{"formula": "ordered K0.5Li0.5Ta0.75Nb0.25O3", "sg": "No. 146", "xc": "DFT (PBEsol)", "formation energy [eV atom⁻¹]": -2.69}
{"formula": "tiemannite (HgSe)", "case": "biaxial ε∥ = +1.5%, (001) plane", "xc": "r2SCAN meta-GGA", "lowest ω_opt(Γ) (< 0 if imaginary) [cm⁻¹]": 109.1}